Simulation summary

Compound  Symmetry  System  Functional  Remark  Result
Al₃O₁₄Ta₂Y₃  C2  -  r2SCAN  -  harmonic mean of the directional hole effective masses 2.525 m0
krypton  Fm-3m  (111) biaxial strain, ε = +3%  r²SCAN+D3(BJ)  -  harmonic mean of the directional hole effective masses 2.139 m0; strain-induced change in total energy 1.629 meV per atom; ⟨σ_∥⟩ (tension positive) 0.167 GPa
O₆SrTeZr  P312  pressure: 3 GPa  TPSS  -  harmonic mean of the directional hole effective masses 5.877 m0; median photon energy of the optical transitions 8.957 eV
C10H8N2S2  P21/c  at 3 GPa  r²SCAN+D3(BJ)  doubtful  harmonic mean of the directional hole effective masses 1.282 m0
HgIInTe  P3m1  (0001) biaxial strain, ε = +1.6%  rVV10  -  harmonic mean of the directional hole effective masses 0.246 m0; strain-induced change in total energy 2.281 meV per atom; ⟨σ_∥⟩ (tension positive) 0.579 GPa
In4B3P7  Imm2  -  r²SCAN+rVV10  -  harmonic mean of the directional hole effective masses 0.206 m0
lithium gallium nitride  Ia-3  (110) biaxial strain, ε = -2%  r²SCAN+D3(BJ)  -  harmonic mean of the directional hole effective masses 0.746 m0
Br₆K₂Si  I4/m  -  HSEsol  doubtful  harmonic mean of the directional hole effective masses 1.356 m0
C₃H₉ClSi  P2₁/m  pressure: 4 GPa  optB88-vdW  -  harmonic mean of the directional hole effective masses 1.496 m0
bromoform (CHBr₃)  P6₃  -  LDA  doubtful  harmonic mean of the directional hole effective masses 1.908 m0
GePtO4  I41md  -  r2SCAN  -  harmonic mean of the directional hole effective masses 1.839 m0
Bi₄CsKMg₄Na₂  I4mm  -  mBJ  -  harmonic mean of the directional hole effective masses 0.515 m0
Ba5TaSb3O15  P3m1  -  mBJ  -  harmonic mean of the directional hole effective masses 1.915 m0
GeSrTe₂  P4/mmm  lattice fixed to that of CaGeTe₂  TASK  -  harmonic mean of the directional hole effective masses 0.076 m0
C₁₄H₁₆N₂O₆  P-1  pressure: 4 GPa  rSCAN  doubtful  harmonic mean of the directional hole effective masses 2.428 m0
B₃KS₅  P1  -  HSE06  doubtful  harmonic mean of the directional hole effective masses 1.932 m0
C₂CaCdO₆  R-3  -  rVV10  -  harmonic mean of the directional hole effective masses 2.034 m0
MoN₄WZn₂  P-6m2  -  PBEsol  doubtful: the gap is so narrow that the bands may be inverted  harmonic mean of the directional hole effective masses 0.735 m0
Cs₂S₄U  I4/mmm  -  r²SCAN+D4  -  harmonic mean of the directional hole effective masses 0.891 m0
SiH3BrClF  Pnma  -  r²SCAN+D3(BJ)  doubtful  harmonic mean of the directional hole effective masses 3.591 m0
Bi₂NiRuTi₂  I-42d  -  r2SCAN  -  harmonic mean of the directional hole effective masses 0.654 m0; polycrystalline shear modulus in the Voigt-Reuss-Hill approximation 51.76 GPa; Hill Young's modulus E_H 137.1 GPa; elastic stiffness c11 209.7 GPa; elastic stiffness c12 90.79 GPa
AlPGeS  P3m1  on the lattice of AlPSiS  r²SCAN+D3(BJ)  -  harmonic mean of the directional hole effective masses 0.452 m0; polycrystalline shear modulus in the Voigt-Reuss-Hill approximation 24.59 GPa; Hill Young's modulus E_H 62.13 GPa; elastic stiffness c11 156.9 GPa; elastic stiffness c12 37.73 GPa
Pb3Hg2S4Te  Imm2  on the lattice of Cd3Hg2S4Te  r2SCAN  -  harmonic mean of the directional hole effective masses 1.575 m0
CS2  Cmce  at 4 GPa  HISS  doubtful  harmonic mean of the directional hole effective masses 0.704 m0
C₄H₅N₂O₃P  P2₁/c  pressure: 1 GPa  HSE06+D3(BJ)  doubtful  harmonic mean of the directional hole effective masses 2.191 m0
germanium(IV) oxide  C2/m  +1% uniaxial deformation along [001]  r2SCAN  doubtful  harmonic mean of the directional hole effective masses 3.840 m0
Al₅AsGaP₅  Pmm2  under +6.75% shear between [001] and [010]  LDA  -  harmonic mean of the directional hole effective masses 0.304 m0
Ac₂Cl₂SeTe  P-3m1  -  r2SCAN  -  harmonic mean of the directional hole effective masses 0.404 m0; polycrystalline shear modulus in the Voigt-Reuss-Hill approximation 8.01 GPa; Hill Young's modulus E_H 22.87 GPa; elastic stiffness c11 81.14 GPa; elastic stiffness c12 78.66 GPa
KCa2BiO5  Immm  -  AM05  doubtful  harmonic mean of the directional hole effective masses 2.228 m0
CdGa₂S₂Se₂  P1  -  r2SCAN  -  harmonic mean of the directional hole effective masses 0.776 m0; polycrystalline shear modulus in the Voigt-Reuss-Hill approximation 21.97 GPa; Hill Young's modulus E_H 55.85 GPa; ν_VRH 0.271; v_L (polycrystal) 3.905 km s⁻¹
S₇Sn₄Te  P3m1  -  r²SCAN+rVV10  -  harmonic mean of the directional hole effective masses 0.514 m0
Hf₃O₈Zr  I-42m  -  PBEsol  doubtful  harmonic mean of the directional hole effective masses 1.357 m0